DFT results

## LaO9Ta3 [C2/m], +2% uniaxial strain along [010]
DFT-PBEsol results
energy relative to the unstrained cell: 3.592 meV/atom
uniaxial stress, positive in tension: 4.290 GPa

## AsPSiZn [R3m], -3% biaxial strain in the (0001) plane
DFT-r2SCAN results
remark: doubtful: it includes the strain energy of another functional's geometry
energy relative to the unstrained cell: 8.046 meV/atom

## ordered PbS0.5Se0.5 [R-3m], +1.5% biaxial strain in the (0001) plane
PET-MAD-S 1.6 (machine-learned potential) results
energy relative to the unstrained cell: 2.492 meV/atom
mean in-plane stress, positive in tension: 0.940 GPa

## forsterite (Mg2SiO4) [Pnma], +0.75% uniaxial strain along [100]
PET-MAD-S 1.6 (machine-learned potential) results
energy relative to the unstrained cell: 0.308 meV/atom
uniaxial stress, positive in tension: 1.265 GPa

## Al2O5Zr [Cmcm], +2% biaxial strain in the (001) plane
rigid-ion Morse (force field) results
energy relative to the unstrained cell: 9.227 meV/atom
mean in-plane stress, positive in tension: 6.397 GPa

## ordered CsPbBr1.5Cl1.5 [R-3m], +2% biaxial strain in the (0001) plane
DFT-PBEsol results
energy relative to the unstrained cell: 1.895 meV/atom
mean in-plane stress, positive in tension: 0.442 GPa

## In3GaN4 [Pm], +3% uniaxial strain along [010]
GFN1-xTB (tight binding) results
energy relative to the unstrained cell: 4.103 meV/atom
uniaxial stress, positive in tension: 2.730 GPa

## delafossite copper indium oxide, -1% biaxial strain in the (10-10) plane
PET-OMat-S (machine-learned potential) results
energy relative to the unstrained cell: 2.234 meV/atom
mean in-plane stress, positive in tension: -2.549 GPa

## CoFe3Ni8 [Pmmm], -1.2% biaxial strain in the (001) plane
MACE-MPA-0 (machine-learned potential) results
energy relative to the unstrained cell: 2.959 meV/atom
mean in-plane stress, positive in tension: -3.652 GPa

## ordered KCl0.5Br0.5 [R-3m], +0.8% biaxial strain in the (0001) plane
DFT-PBE results
energy relative to the unstrained cell: 0.280 meV/atom
mean in-plane stress, positive in tension: 0.181 GPa

## HfWTi3C5 [R3m], -0.5% biaxial strain in the (0001) plane
PET-OMat-S (machine-learned potential) results
energy relative to the unstrained cell: 0.947 meV/atom
mean in-plane stress, positive in tension: -2.793 GPa

## BeO (beryllia) [P42/mnm], +2% biaxial strain in the (001) plane
DFT-PBEsol results
energy relative to the unstrained cell: 6.876 meV/atom
mean in-plane stress, positive in tension: 7.928 GPa

## w-BN [P63mc], +3.38% shear strain between [1-100] and [11-20]
DFT-PBEsol results
energy relative to the unstrained cell: 8.496 meV/atom
shear stress: 13.67 GPa

## Mg2Zn3O5 [Imm2], +1.2% biaxial strain in the (010) plane
rigid-ion Morse (force field) results
energy relative to the unstrained cell: 2.249 meV/atom
mean in-plane stress, positive in tension: 2.551 GPa

## AgMgP [Pnma], +3% biaxial strain in the (001) plane, other dimensions held
DFT-PBE results
energy relative to the unstrained cell: 14.19 meV/atom
mean in-plane stress, positive in tension: 3.970 GPa

## tetragonal lanthanum dicarbide [I4/mmm], +1.6% uniaxial strain along [001], other dimensions held
MACE-MPA-0 (machine-learned potential) results
energy relative to the unstrained cell: 4.608 meV/atom
uniaxial stress, positive in tension: 5.232 GPa